First-principles data

Compound  Case  Theory  Remark  Isotropic ¹⁷⁷Hf hyperfine coupling a [MHz]  Axial ¹⁷⁷Hf hyperfine coupling b (A∥ = a + 2b) [MHz]
m-HfO2  defect pair of In replacing Hf and Ta replacing Hf (In_Hf–Ta_Hf), charge +1, spin 1/2, about C1 symmetry, nucleus: Hf with 7 O at 2.04 to 2.23 Å, 2.23 Å from the atom with the most spin  PBEsol on HSE06 geometries  the isotropic part lacks core polarization  -11.2  -0.38